First-principles data

At the PBEsol on HSE06 geometries level, interstitial Au in diamond cubic Si (space group Fd-3m) (charge 0, spin 1/2, about Td symmetry, nucleus: Si with 4 Si at 2.36 Å, 4.7 Å from the atom with the most spin, mean of 4 alike) (remark: this charge is never the stable one; probably depends on the cell's size) shows a spin density integrated over the atom's Voronoi cell of 0.004 electrons.

At the PBEsol on HSE06 geometries level, tungsten at the silicon position in 4H-SiC (space group P6_3mc) (4H polytype, charge -1, spin 3/2, on the hexagonal site of Si, about C3v symmetry, nucleus: W with 4 C at 2.03 to 2.09 Å, part of the defect and with the most spin) (remark: a mean over unlike nuclei or directions) shows a spin density integrated over the atom's Voronoi cell of 1.409 electrons.